PET-OMat-S (machine-learned potential) predicts that RbCsMgCl4 (I4mm) has a cell volume per atom of 31.4 Å3/atom.
r²SCAN predicts that La2S2Se (Immm) has a lowest zone-center optical phonon frequency (negative if imaginary) of 55.85 cm⁻¹, a κl,avg (300 K) of 5.448 W m⁻¹ K⁻¹ and a directionally averaged lattice thermal conductivity at 300 K without isotope scattering of 5.494 W m⁻¹ K⁻¹.
r²SCAN gives SrY3Zn2 (P4/mmm) (using the SrCa3Zn2 cell parameters) an average distance from each atom to its closest neighbor of 3.257 Å and a mean first-shell distance ⟨R⟩ for the Y site of 3.300 Å.
rVV10 predicts that IrSF (P3m1) has a bulk modulus B of 63 GPa.
PBEsol gives stannite Cu2HgSnS4 a cell volume per atom of 20.8 Å3/atom.
HSE06 gives HfWIn4 (F-43m) an E_form of 0.72 eV per atom.
WC gives Pd2CuIn (P4/mmm) a density of electronic states g(E) within roughly 0.2 eV on either side of the Fermi level of 0.231 states/eV per atom and a Fermi velocity averaged over the Fermi surface of 6.245 10⁵ m/s.
r²SCAN predicts that alpha-lithia (+4.5% strain along the [001] axis, no transverse cell relaxation) has an average distance from each atom to its closest neighbor of 2.010 Å, a minimum first-shell coordination distance d_min of Li of 2.010 Å and a longest Li–neighbour distance in the first coordination sphere of 2.010 Å.